DFT results

monoclinic ordered In0.5Ga0.5Se [Pm]
functional: r²SCAN+D3(BJ)
remark: doubtful: it includes the strain energy of another functional's geometry
mixing energy relative to InSe and GaSe in the R3m structure: 12.39 meV atom⁻¹